Formula & Space group & System & Theory & Remark & Isotropic ²⁷Al HFCC [MHz] & Axial hyperfine coupling constant b of ²⁷Al with A∥ = a + 2b [MHz] \\
\hline
wurtzite AlN & P63mc & C on N's site next to a vacancy of N, charge +1, spin 1/2, about Cs symmetry, nucleus: Al with 4 N at 1.89 Å, 3.13 Å from the atom with the most spin & PBEsol on HSE06 geometries & the isotropic part lacks core polarization & 9.84 & 0.42 \\